compound	space group	system	theory	remark	result
LiFePb2O6	-	(010) film, about 8 Å thick (on the ordered crystal's own axes), with Hf for the outermost Pb	DFT-LDA	-	largest spin moment on one atom 2.817 μB
CoO4U	Imma	-	GGA-PBEsol	-	largest spin moment on one atom 2.439 μB
AgCoF4 (010) surface	Cmmm	10.9 Å thin film	r²SCAN+rVV10	not the ground state	largest spin moment on one atom 3.139 μB
AlCoTiV (110) surface	F-43m	6.3 Å thin film	GGA-PBEsol	-	largest spin moment on one atom 1.977 μB
CuFeI4	C2	Ru substituting for Fe, 1 in 6	BEEF-vdW	-	largest spin moment on one atom 3.450 μB
NiYb	-	(010) film, roughly 10 Å in thickness, outermost Ni sites occupied by Pt	HSE	4f moments left out	largest spin moment on one atom 0.001 μB
NpCl3	P63/m	(0001) surface, 6.3 Å film	HSE	-	largest spin moment on one atom 3.965 μB
InMoO4	P21/c	-	PBEsol+SOC	-	largest spin moment on one atom 0.815 μB; largest orbital moment on one atom, in size 0.039 μB